According to WC, ordered SrS<sub>0.5</sub>Te<sub>0.5</sub> (space group R-3m) has a calculated band gap of 1.48 eV.
At the PBE level, Sr<sub>2</sub>ZrSnO<sub>6</sub> (space group C2/m) shows a shortest distance from Sn to its first shell of neighbours of 2.086 Å and a longest distance from Sn to its first shell of neighbours of 2.093 Å.
According to LAK, MnSe<sub>2</sub>O<sub>6</sub> (space group P2<sub>1</sub>/c) (+3% axial strain in the [001] direction) (remark: doubtful) has an electron effective mass of 1.14 electron masses.
At the GFN1-xTB (tight binding) level, CSi<sub>7</sub> (space group Amm2) ((100) biaxial strain, ε<sub>∥</sub> = +2.4%, ε<sub>⊥</sub> = 0) shows a density of states within about 0.2 eV of the Fermi level of 0.135 states/eV per atom, an energy relative to the unstrained cell of 14.77 meV/atom and a mean in-plane stress, positive in tension of 5.072 GPa.
At the MEAM (force field) level, 4H-SiC (space group P63mc) (+1.5% biaxial strain in the (0001) plane) shows an energy relative to the unstrained cell of 9.136 meV/atom and a mean in-plane stress, positive in tension of 9.239 GPa.
At the LDA level, ordered In0.25Ga0.25Al0.5P (space group Cm, #8) (-1.5% biaxial strain in the (001) plane) shows an electron effective mass of 0.33 electron masses.
At the MACE-MPA-0+D3(BJ) (machine-learned potential) level, GdAlO<sub>3</sub> (space group R-3c) (+2% axial strain in the [1-100] direction) shows an energy relative to the unstrained cell of 3.731 meV/atom and a uniaxial stress, positive in tension of 5.725 GPa.
According to PBEsol, Sc2GaAlO6 (space group Cm) has a formation energy of -2.99 eV per atom.
At the PBEsol level, In<sub>2</sub>AlP<sub>3</sub> (space group P3m1) shows an elastic constant C33 of 137.7 GPa, an elastic constant C44 of 31.37 GPa, a Poisson's ratio (Hill average) of 0.288, a Vickers hardness (empirical estimate) of 5.403 GPa, a longitudinal speed of sound in a polycrystal of 5.422 km/s and a transverse speed of sound in a polycrystal of 2.958 km/s.
At the HSE06 level, Cd5S2SeTe2 (space group R3m) (-2.25% uniaxial strain along [0001], other dimensions held) shows a calculated band gap of 0.95 eV.
At the PBEsol level, TlAlPAs (space group Pmm2) shows a bulk modulus of 63 GPa.
According to r2SCAN, TiSiC<sub>2</sub> (space group P3m1) has a calculated smallest direct gap of 1.089 eV.
According to SevenNet-0 (machine-learned potential), BiSc<sub>2</sub>InN<sub>4</sub> (space group P4/mmm) has an elastic constant C44 of 66.12 GPa.
At the PBEsol level, GeScSbSe<sub>4</sub> (space group I-4m2) (remark: doubtful: the gap is so narrow that the bands may be crossed or inverted) shows a calculated band gap of 0.02 eV.
According to PBEsol+D3, SrMgSe<sub>2</sub> (space group R-3m) (under biaxial strain of +1.5% in the (0001) plane) (remark: without LO-TO splitting) has a highest zone-center phonon of 255 cm⁻¹.
According to vdW-DF-cx, an isolated sheet of ZrSeTe (biaxial strain ε<sub>∥</sub> = -3%) has a calculated band gap of 0.00 eV.
According to LDA, SrCaAl<sub>2</sub>O<sub>6</sub> (space group P4/mmm) (+1.5% axial strain in the [001] direction) has a calculated band gap of 0.00 eV.
At the PBEsol level, PbTe (space group Fm-3m) (under an applied pressure of 4 GPa) shows a lattice constant a of 6.285 Å, a density of 8.959 g/cm³, a mean distance to the nearest neighbour of 3.142 Å and a mean distance from the Pb site to its 6 nearest neighbours of 3.142 Å. Experimentally, PbTe (Fm-3m) at ambient pressure has a = 6.44 Å (300 K). Experimentally, PbTe (cubic, Fm-3m) at ambient pressure has a density of 8219 kg/m³ (300 K).
At the rev-vdW-DF2 level, TiSSe (space group P-6m2) (P-6m2 configuration, 0% heteroatomic pairs) shows a calculated band gap of 0.00 eV.
At the PET-MAD-S 1.6 (machine-learned potential) level, Ge<sub>6</sub>Si<sub>5</sub>C (space group P3m1) shows a formation energy of 0.24 eV per atom.
According to PBEsol, WC (space group Fm-3m) (-1.5% biaxial strain in the (110) plane) has a density of states within about 0.2 eV of the Fermi level of 0.510 states/eV per atom, an energy relative to the unstrained cell of 9.530 meV/atom and a mean in-plane stress, positive in tension of -10.53 GPa.
At the PBEsol level, Zn<sub>6</sub>S<sub>3</sub>SeTe<sub>2</sub> (space group P3m1) (under biaxial strain of -1.6% in the (0001) plane) shows a volume of 22.1 Å³ per atom.
At the PBEsol level, HfCoNi2Si4 (space group Pm) (at 5 GPa) shows a volume of 12.5 Å³ per atom.
According to PBE+D3(BJ), cuprite Cu<sub>2</sub>O (-0.75% axial strain in the [001] direction) has a lowest optical phonon at the zone centre (negative if imaginary) of 62.88 cm⁻¹.
According to LDA, hexagonal-diamond Ge ((0001) biaxial strain, ε<sub>∥</sub> = +3.6%, ε<sub>⊥</sub> = 0) has a calculated band gap of 0.00 eV.
At the PBEsol level, SnGeSi<sub>4</sub> (space group Imm2) shows a longest distance from Sn to its first shell of neighbours of 2.550 Å.
According to PBE0@PBE, GaAlBP3 (space group C2221) (+1.5% shear strain between [010] and [001]) has a calculated smallest direct gap of 2.745 eV.
According to PBEsol, HfW<sub>3</sub>Mo<sub>2</sub>N<sub>6</sub> (space group P-3m1) (under biaxial strain of +2% in the (0001) plane) has a volume of 10.4 Å³ per atom.
At the PBEsol level, ordered PtGe<sub>0.25</sub>Si<sub>0.75</sub> (space group Pm) (under uniaxial strain of +2.4% in the [100] direction, other dimensions fixed) shows a mean distance to the nearest neighbour of 2.442 Å, a shortest distance from Ge to its first shell of neighbours of 2.520 Å and a longest distance from Ge to its first shell of neighbours of 2.950 Å.
At the PBEsol+SOC level, a sheet of WSSe shows an electron effective mass of 0.59 electron masses.
According to SCAN, FeAlNAs (space group P3m1) (remark: not the ground state) has a volume of 16.0 Å³ per atom.
According to LDA, YSc<sub>2</sub>GaN<sub>4</sub> (space group I-4m2) has a calculated band gap of 0.50 eV.